Calculated properties

Crystal & Symmetry & System & Theory & Magnetic moment per atom [μB per atom] \\
\hline
(001) MnNi2Ge2 surface & #63 & 9.9 Å film & DFT (PBEsol) & 0.65 \\